First-principles data

VN [P-6m2, hexagonal], Bi impurity, element-rich limits at μi = μi(pure element) or where a vacancy formation energy reaches zero, other compounds neglected by optB86b-vdW on r2SCAN geometries (remark: the same calculation in r2SCAN missed its lab check; this route is in doubt) => activation energy for V-vacancy-mediated diffusion at equilibrium under V-rich conditions, referenced to the most stable site 6.64 eV, equilibrium activation energy Q for diffusion via N vacancies in the V-rich limit, measured from its lowest-energy site 6.20 eV, equilibrium activation energy Q for diffusion via V vacancies in the N-rich limit, measured from its lowest-energy site 3.90 eV, equilibrium activation energy for diffusion by the N vacancy mechanism, relative to its most stable site (N-rich limit) 14.40 eV